formula & case & method & ground-state Bader charge of Cu [e] & Bader atomic charge q(Cu) in the core-hole final state, hole charge counted [e] \\
\hline
bare Cu(111) & surface Cu atom (bonded to 9 Cu, and to N of the adsorbate; 0.2 Å above the adsorbate-free surface's top heavy atom) beside intact adsorbed SiH2(NHtBu)2, coverage 0.67 per nm² & r2SCAN on r2SCAN+rVV10 geometries & 0.15 & 0.64 \\